Simulation summary

compound & case & functional & remark & result \\
\hline
one N atom replacing one O atom in amorphous In-Ga-Zn oxide (In:Ga:Zn atomic ratio 1:1:4) & in place of an O atom that was bonded to four Zn atoms at 1.99, 2.03, 2.04 and 2.09 Å & r2SCAN & a learned potential made the glass; not checked against measurements, and a related check on crystals missed; a single hole may be bound too weakly; one site in one model & effective correlation energy U 0.30 eV \\
N on O's site in amorphous In-Ga-Zn oxide (In:Ga:Zn = 3:1:2) & at an O site originally bonded to Zn at 1.93 Å, Zn at 1.94 Å, In at 2.05 Å & r2SCAN & a learned potential made the glass; not checked against measurements, and a related check on crystals missed; a single hole may be bound too weakly; one site in one model & effective correlation energy U 0.61 eV \\
O_i in low-density a-InGaZnO4 (ρ = 4.75 g/cm³) & site with a peroxo group for q = 0, binding Zn (2.01 Å) and In (2.25 Å) through one O, Ga (1.90 Å) and In (2.27 Å) through the other & r2SCAN & a learned potential made the glass; not checked against measurements, and a related check on crystals missed; a single hole may be bound too weakly; one site in one model; includes a lasting rearrangement of the glass; a lower form of another sort isn't counted & effective correlation energy U -0.41 eV \\
N-doped amorphous In-Ga-O (one N_O, In:Ga = 3:1) & on a host O site, original nearest neighbours Ga (1.93 Å), Ga (1.93 Å) and In (2.13 Å) & DD-PBE0 & a learned potential made the glass; not checked against measurements, and a related check on crystals missed; a single hole may be bound too weakly; one site in one model & effective correlation energy U -0.53 eV \\
an interstitial O2 molecule in amorphous In-Ga-Zn oxide (In:Ga:Zn = 1:4:1) & at a site beside a void where it rests at charge 0 as a triplet O2 molecule, with O bonded to Zn at 2.44 Å, and O bonded to no metal & HSE06 & a learned potential made the glass; not checked against measurements, and a related check on crystals missed; one site in one model & effective correlation energy U -0.59 eV \\
interstitial H near the interface of SiO2 on 4H-SiC(1-100) & 2.9 Å into the 4H-SiC from interface 1, bonded to 1 C + 1 Si at charge +1, bonded to 3 Si at charge -1 & HISS & one site in one model; its depth differs with its charge; the same calculation in HSE06 missed its lab check & effective correlation energy U (charge 0) -1.08 eV \\
interstitial H in the SiO2/Si(110) interface region & 7.7 Å into the Si from interface 1, bonded to 2 Si at charge +1, bonded to 1 Si at charge -1 & HISS & one site in one model; the same calculation in HSE06 missed its lab check & effective correlation energy U (charge 0) -0.33 eV \\
one N atom replacing one O atom in amorphous In-Ga-Zn oxide (In:Ga:Zn atomic ratio 3:1:1) & where the host O had one 1.83 Å bond to Ga and two bonds to In of 2.07 and 2.20 Å & r2SCAN & a learned potential made the glass; not checked against measurements, and a related check on crystals missed; a single hole may be bound too weakly; one site in one model; in a larger cell the conduction band may take its electrons & effective correlation energy U 0.60 eV \\
N on O's site in amorphous Ga-Zn oxide (Ga:Zn = 1:1) & at an O site originally bonded to Ga at 1.83 Å, Ga at 1.88 Å, Zn at 1.99 Å & HSE06 & a learned potential made the glass; not checked against measurements, and a related check on crystals missed; a single hole may be bound too weakly; one site in one model & effective correlation energy U 0.23 eV \\
interstitial O2 molecule in a-InGaO with In:Ga = 1:2 & void-adjacent site where it sits as triplet O2 in charge state 0, neither O bonded to a metal & DD-PBE0 & a learned potential made the glass; not checked against measurements, and a related check on crystals missed; one site in one model & effective correlation energy U 0.31 eV \\
N on O's site in amorphous In-Ga-Zn oxide (In:Ga:Zn = 1:1:2) & at an O site originally bonded to Zn at 1.97 Å, Zn at 2.07 Å, In at 2.13 Å, In at 2.29 Å & HSE06 & a learned potential made the glass; not checked against measurements, and a related check on crystals missed; a single hole may be bound too weakly; one site in one model & effective correlation energy U 0.10 eV \\
N on O's site in amorphous In-Ga-Zn oxide (In:Ga:Zn = 4:1:1) & at an O site originally bonded to In at 2.12 Å, In at 2.15 Å, In at 2.17 Å, In at 2.20 Å & r2SCAN & a learned potential made the glass; not checked against measurements, and a related check on crystals missed; a single hole may be bound too weakly; one site in one model & effective correlation energy U -0.25 eV \\
interstitial O atom in the vicinity of the a-HfO2/a-InGaZn4O7 interface & 2.8 Å into the amorphous InGaZn4O7 from interface 1, bonded to 1 In + 1 O + 1 Zn at charge +1, bonded to 1 Ga + 3 Zn at charge -2 & TASK & one site in one model; the defect moves or rebonds away from this site; its depth differs with its charge; the same calculation in HSE06 missed its lab check & effective correlation energy U (charge 0) 0.63 eV; effective correlation energy U (charge -1) 0.11 eV \\
near-interface H interstitial at Al2O3 on GaN(0001) & N-face (000-1) GaN against Al2O3, interface 2, 5.1 Å into the GaN, neighbours 1 N (charge +1) or 3 Ga (charge -1) & HSE06 & one site in one model; this method missed its lab check & effective correlation energy U (charge 0) -1.85 eV \\
self-trapped holes (a peroxide at charge +2) in amorphous Ga-Zn oxide (Ga:Zn = 2:1) & on atoms within a few Å of an O site at the top of the valence band, originally bonded to Ga at 1.82 Å, Zn at 1.90 Å, Zn at 1.93 Å & DD-PBE0 & a learned potential made the glass; not checked against measurements, and a related check on crystals missed; a single hole may be bound too weakly; one site in one model & effective correlation energy U -0.96 eV \\
V_N near the Si3N4/Si(001) interface & z = 0.3 Å into a-Si3N4 (z = 0 at interface 1), bonding neighbors: 3 Si & HISS & one site in one model; a nearby site is lower; a lower state of another sort isn't counted; the carrier is trapped on other atoms nearby; the defect moves or rebonds away from this site; not converged with the cell's size; the same calculation in HSE06 missed its lab check & effective correlation energy U (charge 0) 0.61 eV \\
Se vacancy near the interface of h-BN on monolayer WSe2 & 1.6 Å into monolayer WSe2 from interface 2, site bonded to 3 W & TASK & one site in one model; includes a wider rearrangement of the stack; not converged with the cell's size; the same calculation in HSE06 missed its lab check & effective correlation energy U (charge -1) 0.82 eV \\
V_O defect in the interface region of a-Al2O3 on a-InGaZn4O7 & at a depth of 0.2 Å in amorphous Al2O3 from interface 1, with 1 Al, 1 Ga and 2 Zn nearest neighbors & HSE06 & one site in one model; a nearby site is lower; a lower state of another sort isn't counted; not converged with the cell's size; a lower structure may be missing; this method missed its lab check & effective correlation energy U (charge +1) -0.69 eV \\
interstitial H in the GeO2/Ge(001) interface region & 1.7 Å inside a-GeO2 from interface 1, coordinated by 1 O (q = +1) or 1 H (q = -1) & HSE06 & one site in one model; its rebonding leaves an atom further out short of a bond; the defect moves or rebonds away from this site; the H stays a proton, with its electrons on the stack's own atoms; its depth differs with its charge; this method missed its lab check & effective correlation energy U (charge 0) -0.57 eV \\
O-vacancy defect near the interface between Al2O3 and Al0.25Ga0.75N(0001) & 2.9 Å into amorphous Al2O3 from interface 2 (N face, (000-1), of Al0.25Ga0.75N), site bonded to 3 Al & r2SCAN & one site in one model; includes a wider rearrangement of the stack; a lower structure may be missing; the same calculation in HSE06 missed its lab check & effective correlation energy U (charge +1) -0.50 eV \\
an interstitial O2 molecule in amorphous In-Zn oxide (In:Zn = 1:3) & at a site beside a void where it rests at charge 0 as a triplet O2 molecule, with O bonded to Zn at 2.23 Å, and O bonded to In at 2.48 Å & r2SCAN & a learned potential made the glass; not checked against measurements, and a related check on crystals missed; one site in one model; in a larger cell the conduction band may take its electrons & effective correlation energy U 0.95 eV \\
an O vacancy near the interface of amorphous ZrO2 on amorphous Al2O3 & 4.2 Å into the amorphous ZrO2 from interface 1, at a site bonded to 3 Zr & HSE06 & one site in one model; this method missed its lab check & effective correlation energy U (charge 0) 0.41 eV; effective correlation energy U (charge -1) 0.08 eV \\
interstitial H atom in the vicinity of the a-ZrO2/a-SiO2 interface & 4.6 Å inside a-ZrO2 from interface 1, coordinated by 1 O (q = +1) or 3 Zr (q = -1) & TASK & one site in one model; the H stays a proton, with its electrons on the stack's own atoms; its depth differs with its charge; the same calculation in HSE06 missed its lab check & effective correlation energy U (charge 0) -2.97 eV \\
an O vacancy near the interface of SiO2 on Si3N4 & 4.1 Å into the amorphous SiO2 from interface 2, at a site bonded to 2 Si & r2SCAN & one site in one model; not converged with the cell's size; the same calculation in HSE06 missed its lab check & effective correlation energy U (charge +1) 0.70 eV; effective correlation energy U (charge 0) -0.24 eV \\
amorphous indium gallium zinc oxide (In:Ga:Zn = 4:2:3 in atomic ratio) with interstitial oxygen & at a site where it rests at charge 0 as a peroxide ion, with O bonded to Zn at 1.91 Å, Zn at 2.05 Å, and O bonded to In at 2.13 Å, In at 2.28 Å, In at 2.52 Å & HISS & a learned potential made the glass; not checked against measurements, and a related check on crystals missed; a single hole may be bound too weakly; one site in one model & effective correlation energy U -1.90 eV \\
N-doped amorphous In-Zn-O (one N_O, In:Zn = 1:1) & on a host O site, original nearest neighbours Zn (1.87 Å), Zn (1.95 Å) and In (2.03 Å) & HISS & a learned potential made the glass; not checked against measurements, and a related check on crystals missed; a single hole may be bound too weakly; one site in one model & effective correlation energy U 0.63 eV \\
near-interface Si dangling bond (back bonds: 2 N, 1 O) in Si2N2O on Si(001) & z = 3.5 Å into amorphous Si2N2O, with z = 0 at interface 1 & TASK & one site in one model; the same calculation in HSE06 missed its lab check & effective correlation energy U (charge 0) 2.19 eV \\
interstitial H atom in the vicinity of the a-HfO2/a-Al2O3 interface & 4.5 Å inside a-HfO2 from interface 2, coordinated by 1 O (q = +1) or 2 Hf (q = -1) & r2SCAN & one site in one model; the H stays a proton, with its electrons on the stack's own atoms; not converged with the cell's size; the same calculation in HSE06 missed its lab check & effective correlation energy U (charge 0) -2.74 eV \\
V_O near the Al2O3/Si(001) interface & lower Si(001)/a-Al2O3 interface (interface 2), 3.8 Å into the a-Al2O3, site bonded to 3 Al & HSE06 & one site in one model; includes a wider rearrangement of the stack; not converged with the cell's size; an unsure charge correction; a lower structure may be missing; this method missed its lab check & effective correlation energy U (charge +1) -0.92 eV \\
N on O's site in amorphous In-Ga-Zn oxide (In:Ga:Zn = 1:3:2) & at an O site originally bonded to Ga at 1.82 Å, Ga at 1.88 Å, Zn at 1.94 Å & DD-PBE0 & a learned potential made the glass; not checked against measurements, and a related check on crystals missed; a single hole may be bound too weakly; one site in one model & effective correlation energy U 0.39 eV \\
molecular O2 interstitial defect in a-Ga2O3 & void-adjacent site where it sits as triplet O2 in charge state 0, neither O bonded to a metal & r2SCAN & a learned potential made the glass; not checked against measurements, and a related check on crystals missed; one site in one model & effective correlation energy U -0.47 eV \\
V_O near the interface of amorphous HfO2 deposited on monolayer MoS2 & z = 4.2 Å into a-HfO2 (z = 0 at interface 1), bonding neighbors: 3 Hf & TASK & one site in one model; a lower structure may be missing; the same calculation in HSE06 missed its lab check & effective correlation energy U (charge +1) -0.02 eV \\